Co incorporated on the Mg sublattice in pyrite-type MgO2 (1 in every 16 substituted) was studied in r²SCAN (remark: doubtful: two programs disagree under PBEsol), where its substitution energy equals 3.6 eV. A neutral Se vacancy in shandite Co3Sn2Se2 (R-3m) (28-atom cell) was studied in r2SCAN+rVV10, where its density of states within about 0.4 eV of the Fermi energy equals 0.392 states/eV per atom, its spin polarization P close to the Fermi level equals -27.13 %, its total magnetic moment per cell equals 16.1 μ_B and its maximum local spin moment equals 1.764 μ_B. Within SG4, a (010)-oriented film of AlAu2Zn2 (~14 Å thick, indexed on the ordered crystal's axes) is found to have a density of states within about 0.2 eV of the Fermi energy of 0.366 states/eV per atom. A (101)-oriented film of AuCa4Pt (≈12-Å-thick layer, film plane {111} in the underlying cubic frame, outermost Ca exchanged for Y) was studied in HSEsol+SOC, where its calculated VBM–CBM gap equals 0.0 eV. Cu3O2S3Sr2 (Imm2, #44) was studied in GGA-PBEsol, where its atomic volume equals 17 Å^3/atom. Y incorporated on the Sc sublattice in wolframite-type O4ScTa (1 in every 4 substituted) was studied in MACE-MPA-0 (machine-learned potential), where its substitution energy equals -0.1 eV. ordered In1.5Ga4.5Al6GeAs11 (P1, #1) (dopants on nearby sites) was studied in CHGNet 0.3.0 (machine-learned potential), where its defect–defect interaction energy (negative if attractive) equals -0.096 eV. Within LDA, Br4Cs2Pb (100) (C2/m, #12) (6.2 Å thin film) is found to have an E_vac − E_VBM of 5.3 eV. Within HSE06+D3(BJ), a neutral Hf antisite on the Zr site (site 1 of 2) in ordered Hf0.5Zr0.5Se1.25Te0.75 (P3m1, #156) (supercell of 36 atoms) is found to have a density of states within about 0.4 eV of the Fermi energy of 0.114 states/eV per atom. FeNi2 (001) (Cmcm, #63) (8.7 Å thin film) was studied in r²SCAN, where its average nearest-neighbor distance ⟨dNN⟩ equals 2.435 Å, its slab thickness between the outermost nuclei equals 7.111 Å and its shortest nearest-neighbor distance equals 2.400 Å. Within HSE06, Pb incorporated on the Bi sublattice in half-Heusler BiDyPd (1 in every 8 substituted) (remark: doubtful: it includes the strain energy of another functional's geometry) is found to have a substitution energy of -11.7 eV. Al substituting for Si in Sc3SiC (Pm-3m) (1 in 7) was studied in r²SCAN, where its density of states within about 0.4 eV of the Fermi energy equals 0.402 states/eV per atom. HfRh3Ta2Zn6 (Cmm2, #35) was studied in r²SCAN, where its density of states within about 0.4 eV of the Fermi energy equals 0.450 states/eV per atom, its modulus of rigidity (Hill average) equals 62.72 GPa, its aggregate Young's modulus Y (VRH) equals 165.2 GPa, its TaRhZn2–HfRhZn2 mixing energy (P4mm endmembers as reference) equals 7.590 meV atom⁻¹, its Poisson's ratio (Voigt–Reuss–Hill average) equals 0.317 and its vL (polycrystal) equals 4.527 km/s. A neutral F self-interstitial in AgF (P6_3/mmc, #194) (F-rich case, periodic cell with 36 atoms) was studied in r2SCAN+D4, where its defect formation energy equals -0.6 eV. ordered BeSe0.5Te0.5 (I-42d, #122) was studied in PET-MAD-S 1.6 (machine-learned potential), where its elastic constant C44 equals 59.51 GPa, its Poisson's ratio (Voigt–Reuss–Hill average) equals 0.208, its vL (polycrystal) equals 5.190 km/s, its transverse acoustic velocity vT in polycrystalline form equals 3.151 km/s and its Debye temperature (elastic) equals 383.3 K. tetragonal scheelite BiVO4 (I41/a) was studied in HSE06, where its calculated largest gap near EF equals 3.296 eV and its calculated E_LUMO − E_HOMO equals 3.296 eV. The (010) surface of WVO4 (Pbcn) (11.0 Å film) was studied in WC (remark: not the ground state), where its electron work function equals 4.9 eV. Within r2SCAN+SOC, In incorporated on the Mg sublattice (14-fold site) in AgAu4Mg2Zn (P4/mmm, #123) (1 in every 8 substituted) is found to have a density of states within about 0.4 eV of the Fermi energy of 0.258 states/eV per atom. Within r2SCAN+SOC, Ga incorporated on the Pt sublattice in α-Pt2Si (x_Ga = 12.5%) is found to have a density of states within about 0.4 eV of the Fermi energy of 0.356 states/eV per atom. Within HSE06, the (110) surface of Ba3CuIn (C2/m) (8.4 Å film) is found to have an electron work function of 2.1 eV. Se incorporated on the Te sublattice (site 7 of 8) in Mo2NbTe8W (Pm, #6) (1 in every 32 substituted) was studied in PET-OMat-S (machine-learned potential) (remark: doubtful: it includes the strain energy of another functional's geometry), where its substitution energy equals -0.4 eV. Ni2PSiY (I4mm, #107) was studied in v2-sregTM, where its density of states within about 0.4 eV of the Fermi energy equals 0.484 states/eV per atom. A (110) film of CoPt2Cu (about 8 Å thick, with Rh for the outermost Co) was studied in HSE06, where its electron work function equals 5.1 eV. Within HSE06, ordered GaP0.2As0.6Sb0.2 (010) (Cm, #8) (8.1 Å thin film) is found to have an E_vac − E_VBM of 5.3 eV. Within r²SCAN, Ca3Cs3I8Se (Cm, #8) (dopants far apart) (remark: doubtful: the reference from which the result counts may be unsound) is found to have a defect–defect interaction energy (negative if attractive) of -0.037 eV. An isolated sheet of InS (R-3m, #166) (layer count 4) was studied in rVV10, where its cleavage energy Ecl equals 0.3 J/m2. Within GGA-PBEsol, Pt3S2Se2Te2 (Cm, #8) is found to have a calculated VBM–CBM gap of 0.0 eV. Within LDA, BaGaGeH (11-20) (P3m1, #156) (10.8 Å thin film) is found to have an E_vac − E_CBM of 3.3 eV. A neutral N interstitial in Hf3ZrN2 (P-3m1) (36-atom cell, from the pure elements) was studied in SG4 (remark: doubtful: it includes the strain energy of another functional's geometry), where its defect formation energy equals -3.7 eV. Ga3PtSr (100) (Cmcm, #63) (6.3 Å thin film) was studied in r²SCAN, where its electron work function equals 4.0 eV. The (001) surface of CsO4Br (I41/amd) (11.1 Å film) was studied in SevenNet-l3i5 (machine-learned potential), where its specific surface energy equals 0.1 J/m2. Within HISS, GaNaSi (P6_3/mmc, #194) is found to have an effective mass of electrons of 0.37 mₑ.